Task: estimate the PW91 result for HgCd2S2Se (Imm2).
Answer: hole effective mass m_h* harmonically averaged over directions 0.117 m₀

Q: What does PBEsol+D3 give for C5Si4Sn (I-4m2) (applied [100]–[001] shear of +3.6%) (remark: doubtful)?
A: The hole effective mass m_h* harmonically averaged over directions is 0.629 m₀.

Q: What does DFT (r2SCAN) give for InN5Sc4 (Immm)?
A: The hole effective mass m_h* harmonically averaged over directions is 0.482 m₀.

Task: estimate the DFT (PBE) result for B3Ga2N6Sc (P3m1).
Answer: hole effective mass m_h* harmonically averaged over directions 0.634 m₀

Q: What does DFT (PBEsol) give for a 2D sheet of OSe3W2?
A: The hole effective mass m_h* harmonically averaged over directions is 1.346 m₀.

Q: What does PBE+U give for CuLaOS (P4/nmm)?
A: The hole effective mass m_h* harmonically averaged over directions is 0.689 m₀.

Task: estimate the DFT (PBE) result for BeCd3S2Se2 (P3m1) (under biaxial strain of +0.5% in the (11-20) plane).
Answer: hole effective mass m_h* harmonically averaged over directions 0.378 m₀

Q: What does DFT (LDA) give for O6Pb2SnTi (R3m) (under uniaxial strain of -0.8% in the [0001] direction)?
A: The hole effective mass m_h* harmonically averaged over directions is 0.827 m₀.

Task: estimate the DFT (PBE) result for Mg2O5Zn3 (R3m) (under uniaxial strain of -2% in the [0001] direction).
Answer: hole effective mass m_h* harmonically averaged over directions 0.821 m₀, elastic strain energy 2.946 meV/atom and axial stress under uniaxial loading (tensile positive) -3.449 GPa

Task: estimate the DFT (LDA) result for In2AlGaMg2O8 (Pm) (+3% uniaxial strain along [001]) (remark: doubtful).
Answer: hole effective mass m_h* harmonically averaged over directions 2.429 m₀

Task: estimate the DFT (r2SCAN) result for O8Si2SnTi (P3).
Answer: hole effective mass m_h* harmonically averaged over directions 1.570 m₀

Task: estimate the DFT (PBEsol) result for spinel CdS4Y2 (under biaxial strain of +1.5% in the (001) plane).
Answer: hole effective mass m_h* harmonically averaged over directions 0.536 m₀, elastic strain energy 2.485 meV/atom and average of the two in-plane principal stresses (tension taken as positive) 1.080 GPa

Q: What does DFT (PBE) give for BrClTi (P4/nmm)?
A: The hole effective mass m_h* harmonically averaged over directions is 2.447 m₀ and the maximum local spin moment is 1.632 μ_B.

Q: What does DFT (PBEsol) give for CdGe2O7Sn (C2) (under uniaxial strain of +1% in the [100] direction)?
A: The hole effective mass m_h* harmonically averaged over directions is 2.502 m₀, the elastic strain energy is 0.451 meV/atom and the axial stress under uniaxial loading (tensile positive) is 1.229 GPa.

Task: estimate the r2SCAN+D3(BJ) result for As2GeOSi (Cc) (lattice fixed to that of GeSiSb2O).
Answer: hole effective mass m_h* harmonically averaged over directions 0.786 m₀

Q: What does mBJ give for CaIn2O6Zr (R32)?
A: The hole effective mass m_h* harmonically averaged over directions is 1.701 m₀.

Task: estimate the r2SCAN+D3(BJ) result for MgB2F8 (P-3m1) (remark: doubtful).
Answer: hole effective mass m_h* harmonically averaged over directions 7.527 m₀

Q: What does DFT (r2SCAN) give for GeMg4O8Si (P3m1)?
A: The hole effective mass m_h* harmonically averaged over directions is 3.832 m₀.

Task: estimate the DFT (PBE) result for CGe2OS (Cc) (under biaxial strain of +0.75% in the (001) plane).
Answer: hole effective mass m_h* harmonically averaged over directions 1.648 m₀, elastic strain energy 0.588 meV/atom and average of the two in-plane principal stresses (tension taken as positive) 0.838 GPa

In the lab, Cu2S (P21/c) shows a hole mass of 1.7 m_e (approximate, p-type bulk).
Task: estimate the WC result for Cu2S (Pn-3m).
Answer: hole effective mass m_h* harmonically averaged over directions 0.514 m₀, stiffness matrix element C11 73.97 GPa, stiffness matrix element C12 75.33 GPa and stiffness matrix element C44 -3.25 GPa

Q: What does rev-vdW-DF2 give for Sn2SSe (Amm2) (remark: doubtful)?
A: The hole effective mass m_h* harmonically averaged over directions is 0.121 m₀.

Q: What does DFT (PBEsol) give for LaScSi2O7 (C2) (+2.4% biaxial strain in the (010) plane, other dimensions held)?
A: The hole effective mass m_h* harmonically averaged over directions is 2.411 m₀.

Q: What does DFT (PBE) give for monoclinic O3W (P21/c) (under uniaxial strain of -0.8% in the [100] direction) (remark: doubtful)?
A: The hole effective mass m_h* harmonically averaged over directions is 1.712 m₀.

Q: What does DFT (PBE) give for O7Ta2Zn2 (C2/m) (remark: doubtful)?
A: The hole effective mass m_h* harmonically averaged over directions is 4.492 m₀.